Computed values

Compound; Case; Theory; Remark; Result
decomposition of surface-bound MoOCl4 to surface-bound MoCl4 and O on Mo(110) with 23.2 coadsorbed B atoms per nm²; surface cell area 1.12 nm²; harmonic transition-state theory on r²SCAN+rVV10//rev-vdW-DF2; "the same calculation in rev-vdW-DF2 missed its lab check on clean surfaces' barriers; an adsorbed state may be short-lived; an earlier saddle may be higher; may be too fast, as any rise to the separated fragments isn't counted"; "log10 of the forward rate constant in s⁻¹ (200 °C) 3.0; log10 of the forward rate constant in s⁻¹ (300 °C) 4.8; log10 of the forward rate constant in s⁻¹ (400 °C) 6.1"
elementary step RuO(CH2CHCH2)* + * → RuO* + CH2CHCH2* on Ru(0001); -; harmonic transition-state theory on r²SCAN+rVV10//rev-vdW-DF2; the same calculation in rev-vdW-DF2 missed its lab check on barriers; "log10 of the forward rate constant in s⁻¹ (200 °C) 4.6; log10 of the forward rate constant in s⁻¹ (300 °C) 6.0; log10 of the forward rate constant in s⁻¹ (400 °C) 7.1; log10 of the backward rate constant in s⁻¹ (300 °C, per site at unit coverages) 7.0"